## bare anatase TiO2(101), C atom (bonded to H and 2 C; one of 5 alike) of intact adsorbed aniline, coverage 0.86 per nm²
HSE06 ΔSCF on r2SCAN+rVV10 geometries results
remark: not checked against measurements
core-level C 1s binding-energy shift (relative to C bonded to H and 2 C in gaseous aniline, a mean over 5 such atoms): 0.15 eV